Computed values

r2SCAN+rVV10 gives the band of the Al-O stretch of O bonded to Al and two Zn (mixed with the skeletal bend at Zn bonded to four O; one mode per cell) at the reacting site before the step O-AlCl2* + H2O → O-AlCl(OH)* + HCl (earlier: AlCl3 monomer binds at O-H and loses Cl as HCl) on amorphous InGaZnO4 with 6.9 OH/nm² (1.2 nm² cell) (remark: not checked against measurements; one small patch, and a learned potential made the glass) an absolute IR intensity A per cell (E-field perpendicular to the surface) of 39 km/mol.
r2SCAN gives Y substituting for Pt at the (111) coherent twin boundary in Pt (platinum) in No. 225 (remark: not checked against measurements) a segregation energy at the site closest to the fault plane (negative = bound) of -0.093 eV and a segregation energy at the lowest-energy site near the fault (negative = bound) of -0.181 eV.
BEEF-vdW on rev-vdW-DF2 geometries gives an ordered monolayer of the carboxylic acid C13H26O2 (R-COOH → RCOO* + H*, R = dodecyl, H* on a surface anion) on unfunctionalized MgO(100) (4.55 molecules per nm², 2 per cell) (remark: this kind of calculation missed its lab check; such changes were mostly too negative) a coating-induced vacuum level shift without band bending of 0.90 eV.
PBEsol on r2SCAN geometries gives Mo_i migration in IrSi (iridium monosilicide) in No. 62 (axes b < a < c) (remark: not checked against measurements) a migration barrier Em (∥ [010]) of 1.48 eV, an Em (3D) of 1.70 eV and a solution energy at the highest saddle point, relative to bulk Mo of 4.70 eV.
ωB97X-D3(BJ) gives gaseous Pt(CH3C(O)O)F5 a total dipole moment of 8.09 D.
r2SCAN-D4//ωB97X-D3(BJ) gives the gas-phase oxidative addition CoCl2 + SiH2Cl2 → Co(SiH2Cl)Cl3 (remark: the same calculation in ωB97M-V missed its lab check on transition metals' reaction enthalpies; a species has a lower, rearranged form; a species is a high-lying sextet, not what would really form) an enthalpy of reaction at 298 K of 175.7 kJ mol⁻¹.
r2SCAN predicts that antipolar orthorhombic (Pbca) Hf0.75Zr0.25O2 with Mg on 3.12% of the cation sites and compensating vacancies on 1.56% of the O sites (stress-free, one quasi-random Hf23Zr8MgO63 cell) (remark: not checked against measurements) has a calculated VBM–CBM gap (counting any defect levels) of 4.4 eV.
HSE06 gives antisite P on the In sublattice complexed with antisite P on the In sublattice in zinc-blende indium phosphide in No. 216 (in its lowest form at each charge) a ΔE^f (q = 0, hydrostatic, ΔV/V0 = -1.5%) of -173 meV, a ΔE^f (q = 0, hydrostatic, ΔV/V0 = +1.5%) of 151 meV, a change in defect formation energy at -2% biaxial strain in the (001) plane, most favorable orientation, charge state 0 of -382 meV, a change in defect formation energy at +2% biaxial strain in the (001) plane, most favorable orientation, charge state 0 of 14 meV, an E_form(ε = -1%) − E_form(ε = 0), uniaxial σ ∥ [110], q = 0, lowest-energy orientation of -134 meV and an E_form(ε = +1%) − E_form(ε = 0), uniaxial σ ∥ [110], q = 0, lowest-energy orientation of -48 meV.
TASK predicts that an O vacancy with added F near the interface of Al-doped HfO2/SiO2 on Si(001) (0.5 Å into the amorphous SiO2 from interface 2, the first interface of SiO2 with HfO2) (remark: one site in one model; one charge is only metastable; the passivant doesn't stay bonded at the defect; the same calculation in HSE06 missed its lab check) has an energy of the 0/-1 charge transition level above the valence-band maximum of silicon of -1.49 eV.
PBEsol on HSE06 geometries gives Sc on Hf's site next to interstitial H in HfZrO4 in Pc (polar orthorhombic phase, Hf and Zr in alternate (001) planes, charge -1, spin 1/2, about C1 symmetry, nucleus: O with 2 Hf at 2.11 to 2.27 Å and 2 Zr at 2.14 to 2.23 Å, 2.23 Å from the atom with the most spin) (remark: this charge is never the stable one) an isotropic hyperfine parameter a for ¹⁷O of -8.09 MHz, an anisotropic ¹⁷O hyperfine coupling constant b (A∥ = a + 2b) of -5.15 MHz and a site spin magnetisation (Voronoi-cell integration) of 0.051 electrons.
PBEsol gives randomly distributed substitutional Si on Co sites in Co2Si (dicobalt silicide) in No. 62 (12.0 per 100 lattice sites, or 18% of the Co sites, begun with parallel moments) (remark: any ferromagnetism of this host is weak, and may not be real; a cell changed shape, which a film might not allow) a mean absolute value of the on-site magnetic moments mi of 0.03 μB and a max. abs. site magnetic moment of 0.34 μB.
r2SCAN gives the Mo(110)/BCC Ta(110) coincidence interface doped with Pt (one solute atom per 0.63 nm², matched at 9:8 surface cells, rotated by 19.5°, Ta strained by 1.1% and 1.1%) (remark: not checked against measurements; an idealized interface, with no sites tried inside the Ta; an atom of the conductor has entered the other material) a surface segregation energy, substitutional solute in bulk Mo to the Mo fracture surface, negative if bound of -2.04 eV.
LC-ωPBE-D3(BJ)/SMD//B3LYP-D4 gives the aqueous cleavage of the Si-N bond of Si(NH2)3-N(CH3)SiH3 (a cluster model of SiCN) by water (3 further explicit waters, in pure water, an alternative to the lowest path found, associative path) (remark: this method missed its lab check; ωB97M-V's Si-N barriers are far below those from measured etch rates) a Gibbs free energy barrier at 25 °C (largest rise from the reactants or any preceding minimum) of 95.1 kJ mol⁻¹.
RPBE//rev-vdW-DF2 predicts that the elementary step SiH2Cl2* → SiHCl2* + H* on NbSi2(10-12) (Si termination) with CH3O pre-adsorbed at 7.8 per nm² (1.53 nm² cell) (remark: the surface itself rearranges; the saddle has no imaginary mode on a rigid slab; the layer rearranges into a higher form than its reference, and a lower one may exist) has an ETS − E(separately adsorbed products) of 0.65 eV.
LAK on r2SCAN geometries gives a Ga atom (bonded to 4 O; 3.77 Å from the defect) at interstitial H (charge +1; as a hydroxyl; nearest metals Ga at 2.5 Å, Ga at 2.6 Å, Ga at 2.6 Å, Ga at 3.1 Å and Ga at 3.2 Å) in amorphous In-Ga-Zn oxide (In:Ga:Zn = 1:4:1) (remark: such values missed their lab check; a learned potential made the glass) a ⁷¹Ga quadrupolar coupling constant C_Q of 16.4 MHz.
optB88-vdW//rev-vdW-DF2 gives Rh(C2H4)2Cp adsorbed on Rh(100) (remark: the same calculation in rev-vdW-DF2 missed its lab check on binding energies; an adsorbate's ring lies on the surface, and has nearly left its metal; some starts fell apart, so it may be short-lived) a ΔG of adsorption at 200 °C and a pressure of 10 Pa, harmonic adsorbate model of -1.98 eV, a ΔG of adsorption at 300 °C and a pressure of 10 Pa, harmonic adsorbate model of -1.69 eV and a ΔG of adsorption at 400 °C and a pressure of 10 Pa, harmonic adsorbate model of -1.40 eV.
r2SCAN gives the Al-Cl pair (Al on Ru's site and Cl off-centre on a vacant Ru site) in Ru in P63/mmc (96-site supercell, 3.15 Å apart, on lattice sites 2.65 Å apart, sharing no host neighbours, Cl beside 4 Ru) (remark: this method missed its lab check on indium's pairs in Cu and Ag; may include binding to the vacancy beside Cl; the interaction reaches far, so further shells and periodic images may matter) a binding energy (positive for attraction) of 0.192 eV.
r2SCAN+rVV10 on rev-vdW-DF2 geometries predicts that an ordered monolayer of the aminosilane C10H17NSi (O-H* + R-SiMe2(NMe2) → O-SiMe2R* + HNMe2, R = phenyl) on hydroxylated (001) surface of monoclinic HfO2, with 7.6 bridging OH per square nanometre (2.53 molecules per nm², 2 per cell) (remark: not checked against measurements) has an average reaction energy per adsorbate (uncoated surface and gas as reference, negative = favourable) of -1.02 eV.
HSE06 gives a V_O carrying 2 extra H atoms near the Al2O3/GaN(0001) heterointerface (4.8 Å into the amorphous Al2O3 from interface 1, the Ga face, (0001), of GaN against Al2O3) (remark: one site in one model; the passivant doesn't stay bonded at the defect) a net spin magnetic moment in charge state +3 of 1 μB and a Hirshfeld spin moment of the Al atom carrying the most spin, charge state +3 of 0.37 μB.
rev-vdW-DF2 gives an ordered monolayer of the phosphonic acid C6H7O3P (R-PO(OH)2 → RPO3H* + ½ H2, R = phenyl) on pristine (111) facet of Ir (5.24 molecules per nm², 2 per cell) (remark: not checked against measurements) a bare-substrate work function of 5.78 eV.
r2SCAN on HSE06 geometries gives a Hf-on-Al substitution complexed with an Al vacancy in sapphire (alumina) (charge 0, spin 1, about C1 symmetry, nucleus: O with 3 Al at 1.87 to 1.93 Å, 3.26 Å from the atom with the most spin) a nuclear quadrupole coupling constant of ¹⁷O of -11.5 MHz and a site spin magnetisation (Voronoi-cell integration) of 0.711 electrons.
HSE06 on r2SCAN geometries predicts that a Ga atom (bonded to 5 O at 1.86 to 2.06 Å) in amorphous oxide of Ga and Zn in the atomic ratio 5:1 (defect-free, quenched sample 5) (remark: such values missed their lab check; a learned potential made the glass) has a ⁷¹Ga quadrupolar coupling constant C_Q of -8.4 MHz.
BEEF-vdW on rescaled rev-vdW-DF2 geometries predicts that inward S diffusion at W(100) (1.2 S atoms/nm², from its most stable site on the surface to that 2.15 to 4.3 Å deep) (remark: not checked against measurements; the saddle leads to a state with a displaced host atom) has an Ea (overall, without ZPE) of 6.59 eV.
PBEsol on r2SCAN geometries predicts that a Nb-on-Al substitution in TiAlN2 in No. 141 (an ordered alloy) (remark: not checked against measurements) has a solution energy of Nb relative to bulk Nb and bulk Al of -0.41 eV.